CrAu4 (I4/m, no. 87) by DFT (PBEsol) → magnetic moment 0.77 μB per atom
NaAg2CuI4 (P-42m) by DFT (PBE) → E_form -0.56 eV per atom
Ta2NbGe4Si2, film with its surfaces parallel to the (001) planes, ~13 Å thick, indexed on the ordered crystal's axes, outermost Ge replaced by C by DFT (PBEsol) → ⟨d_NN⟩ 2.156 Å, out-of-plane distance between the outermost atoms 10.43 Å, nearest-neighbor distance between a substituted site and the rest of the film 2.016 Å
(11-20) ScTlSe2 surface (R-3m, no. 166), 7.8 Å thick by DFT (PBEsol) → IP 4.80 eV
LaLu5ScAlO12 (Cm, no. 8) by mBJ (remark: doubtful) → directionally averaged hole effective mass (harmonic mean) 3.140 m_0
ordered Fe2Co3Al0.5Ga0.5 (I4/mmm, no. 139) by DFT (PBEsol) → density of electronic states g(E) within roughly 0.4 eV on either side of the Fermi level 0.544 states/eV per atom, DOS spin polarization near E_F -29.69 %, highest spin moment of any atom 2.788 μB
Ta3CN2 (Amm2), (010) surface, 13.8 Å film by DFT (PBE) → ⟨d_NN⟩ 2.071 Å, height difference between the highest and lowest nuclei in the film 12.89 Å, shortest interatomic contact 1.982 Å
(11-20) Ti2CN surface (R-3m, no. 166), 9.1 Å thick by MACE-MPA-0 (machine-learned potential) → specific surface energy 3.14 J/m^2
HfTa2C3 (Immm, no. 71), B replacing C (B_C) (site 2 of 2), doped with 6.67% boron by LAK → density of electronic states g(E) within roughly 0.4 eV on either side of the Fermi level 0.248 states/eV per atom
(10-11) beryllium difluoride surface (P6222, no. 180), 13.3 Å thick by hybrid DFT (HSE06) → calculated band gap E_g 8.37 eV
Ba2ZrTiO6 (P4mm), F substituting for O (next to 1 Ti), 1 in 24 by DFT (PBEsol) (remark: doubtful) → total spin moment m_s of the cell 0.320 μB, highest spin moment of any atom 0.041 μB
AlBNP (R3m), neutral P interstitial, 28-atom cell, from the pure elements by DFT (LDA) (remark: doubtful: it includes the strain energy of another functional's geometry) → defect formation enthalpy ΔH_f 5.08 eV
ordered Cs0.5Rb0.5NiCl3 (P-6m2, no. 187), neutral missing Cl atom (v_Cl) (site 1 of 2), 30-atom supercell by DFT (PBEsol) → calculated widest DOS gap near the Fermi level E_F 0.225 eV, calculated HOMO-LUMO gap 0.215 eV
MgCuAs (P4/nmm, no. 129), C replacing As (C_As), 1 out of 8 by DFT (PBEsol) → density of electronic states g(E) within roughly 0.4 eV on either side of the Fermi level 0.152 states/eV per atom
Ga4AlP2As3 (R3m), (11-20) surface, 7.8 Å film by DFT (r2SCAN) → electron affinity χ 4.09 eV
NbWSSe3 (P3m1, no. 156), neutral missing W atom (v_W), pure-element reservoirs, 24-atom supercell by PET-OMAD-S (machine-learned potential) (remark: doubtful: it includes the strain energy of another functional's geometry) → defect formation enthalpy ΔH_f 4.98 eV
1T-platinum ditelluride, neutral missing Pt atom (v_Pt), 27-atom supercell by DFT (PBE) → density of electronic states g(E) within roughly 0.4 eV on either side of the Fermi level 0.427 states/eV per atom
Pt3PdGeSi3 (Pm, no. 6), As replacing Si (As_Si) (next to 1 Pd, 5 Pt and 2 Si), 1 out of 12 by SevenNet-0 (machine-learned potential) → substitution energy E_sub 0.47 eV
ordered W0.5Mo0.5Se2 (Pmmn, no. 59), two-dimensional crystal, 2 ML by rev-vdW-DF2 → electron affinity χ 4.07 eV
Mg3Cd3S3Te2Se (P31m) by GLLB-SC → directionally averaged hole effective mass (harmonic mean) 0.590 m_0
indium monoiodide (Cmcm, no. 63), two-dimensional crystal, 3 ML by DFT (PBE) → electron affinity χ 3.09 eV
(100) HfTa2O6 surface (I4/mmm, no. 139), 3.5 Å thick by revPBE → calculated band gap E_g 0.00 eV
(11-20) ordered Mg0.5Zn0.5S surface (R3m, no. 160), 3.9 Å thick by GLLB-SC → calculated minimum direct band gap 5.857 eV
(11-20) ordered Cd0.5Zn0.5Se surface (P3m1, no. 156), 8.1 Å thick by DFT (PBE) → IP 5.87 eV
Mo3C2P (R32) by DFT (PBE) → cell length a 5.280 Å, cell length c 8.841 Å
GaB5N5As (P1, no. 1) by PBE+D3(BJ) (remark: doubtful: it relaxed to a cell whose proportions differ from the given one's by over 8%) → volume per atom 12.3 A^3/atom
HfTaPtSe6, As substituting for Se (next to 1 Hf and 2 Ta) in a sheet, 1 in 18 by DFT (PBE) (remark: doubtful) → density of electronic states g(E) within roughly 0.4 eV on either side of the Fermi level 0.306 states/eV per atom
ordered BiSbSe1.5Te1.5 (Cm, no. 8), two-dimensional crystal, 1L by RPBE+D3 (remark: doubtful) → IP 5.51 eV
MgSnO2I2 (Pmm2, no. 25), two-dimensional crystal, 1L by PBE+D3(BJ) → density of electronic states g(E) within roughly 0.2 eV on either side of the Fermi level 0.372 states/eV per atom
tin monocarbide (P63mc, no. 186) by DFT (PBEsol) → cell length a 3.553 Å, cell length c 17.42 Å
anhydrous lithium hydroxide (P4/nmm, no. 129), two-dimensional crystal, 3 ML by DFT (PBE) → calculated minimum direct band gap 4.180 eV
FeGa2Te4 (P-42m, no. 111), neutral missing Ga atom (v_Ga), pure-element reservoirs, 28-atom supercell by DFT (PBEsol) (remark: not the ground state) → defect formation enthalpy ΔH_f 1.40 eV